DFT results

RPBE+D3 gives InGaAl2O6 (space group R3) an atomic volume of 10.1 Å³ per atom.